With G₀W₀@r2SCAN, we obtain for AgCd4Pt2 (R-3m) (start: r²SCAN) a lifetime of electrons at 2 eV by G0W0 of 10.4 fs, an inelastic mean free path of electrons at 2 eV by G0W0 of 13.8 nm, a lifetime of holes at 2 eV by G0W0 of 13.4 fs, an inelastic mean free path of holes at 2 eV by G0W0 of 2.8 nm and an inelastic mean free path of electrons at 5 eV by G0W0 of 3.26 nm. Calculations on Ca2RhAl3 (P63/mmc) with r2SCAN yield a bulk modulus of 77 GPa. With r2SCAN, we obtain for H4Li4Rh (I4/m) a resistivity at 300 K of a square wire 8 nm wide in r2SCAN, with any correction for spin-orbit coupling of 21.2 μΩ cm, a Drude lifetime of the electrons at 300 K in r2SCAN, with any correction for spin-orbit coupling of 19.3 fs, a phonon-limited resistivity at 77 K by Ziman's formula in r2SCAN, with any correction for spin-orbit coupling of 1.42 μΩ cm, a plasma energy in r2SCAN of 4.02 eV, a rise of the phonon-limited resistivity with temperature at 300 K in r2SCAN, with any correction for spin-orbit coupling of 0.495 % per K and a ratio of the highest to the lowest resistivity by direction in r2SCAN, with any correction for spin-orbit coupling of 2.26. With r2SCAN+U, we obtain for CuO3V (C2/c) a net magnetic moment of 0.00 μB/atom. Calculations on chalcopyrite magnesium germanium diphosphide with r2SCANh yield a calculated band gap of 2.18 eV. In the lab, MgGeP2 (sphalerite, F-43m) shows a band gap of 2.0 eV. With r2SCAN, we obtain for C5Hf6N (C2/m) a calculated band gap of 0.00 eV. Calculations on cadmium carbodiimide (R-3m) with r2SCAN's bands fitted to HSE06's (with spin-orbit coupling) yield a band gap of the bands used, in HSE06 with spin-orbit coupling of 3.63 eV. Calculations on Cs2SSe2Si (C2/m) with r2SCAN+rVV10 yield a bulk modulus of 17 GPa. Calculations on NaNb2Te4 (P3m1) with r2SCAN+rVV10 yield a density of 6.28 g/cm³, an energy above competing phases of 51 meV/atom, a cohesive energy of 4.16 eV/atom and a states at Fermi level of 0.59 per eV per atom. With r2SCAN, we obtain for Ga8Tb3 (Immm) a formation energy of -0.64 eV/atom. With r2SCAN+rVV10, we obtain for As3Ga5Se3 (Pmm2) a net magnetic moment of 0.00 μB/atom. With r2SCAN, we obtain for Fe3IrSc2 (R-3m) a net magnetic moment of 1.10 μB/atom.